DFT results

Crystal & Functional & Remark & Result \\
\hline
gas-phase reaction Hf2I8 → 2 HfI4 & rev-vdW-DF2//PBE0-D3(BJ) & not checked against measurements & reaction enthalpy for dissociation at 298 K 9.9 kJ mol⁻¹ \\
gas-phase ion-pair formation e⁻ + MoMe(CO)2 → MoMe(CO)⁻ + CO⁺ + e⁻ & ωB97M-V//ωB97X-D3(BJ) & not checked against measurements; a ground state's spin is unsure & reaction threshold energy from thermochemistry at 0 K 14.87 eV \\
reaction CN* → C* + N* on Si-terminated tetragonal WSi2(112) & RPBE//rev-vdW-DF2 & not checked against measurements; the surface itself rearranges & reaction energy for separately adsorbed reactants and products 0.25 eV \\
decomposition of surface-bound CH₂C(CH₂)NCH to surface-bound CH₂C(CH₂)N and CH on silicon-terminated CoSi₂(111) & RPBE//rev-vdW-DF2 & not checked against measurements & reaction energy for separately adsorbed reactants and products 0.22 eV \\